the product complex of the gas-phase protolysis Sc(Me-amd)3 + HCl → Sc(Me-amd)2Cl + HMe-amd, singlet; HMe-amd: N,N'-dimethylacetamidine, Me-amd: N,N'-dimethylacetamidinate | r2SCAN-D4//ωB97X-D3(BJ) (remark: not checked against measurements) | enthalpy at 298 K with respect to the infinitely separated reactants -151.4 kJ mol⁻¹
the reactant complex of the gas-phase ligand exchange HfHCl3 + BH3 → HfH2Cl2 + BH2Cl, singlet | r2SCAN-D4//ωB97X-D3(BJ) (remark: not checked against measurements) | enthalpy at 298 K with respect to the infinitely separated reactants -225.6 kJ mol⁻¹